crystal	space group	case	functional	calculated band gap [eV]	lab value
orthorhombic WRh	No. 51	biaxial ε∥ = +1.2%, (010) plane	PBEsol+DMFT	0.0	unstrained WRh (phase not stated): band gap = 0 eV (a metal, no gap)
monoclinic TlInTi₂O₇	No. 5	-	HSE06	3.6	-
rhombohedral LiYTe₂	No. 166	-	HSE06	1.5	-
Zn4TeS3	P63mc	-	r²SCANh	2.7	-